Task: estimate the DFT-r2SCAN result for HgZnSeTe (space group P3m1).
Answer: atomic volume 28.9 Å3/atom

Task: estimate the DFT-PBEsol result for AlIrRuTi (space group P4mm).
Answer: atomic volume 13.8 Å3/atom